Simulation summary

NaAg4Cl5 (No. 139), uniaxial strain ∥ [001]: -0.75%
functional: HSE06
volume: 22.0 Å³/atom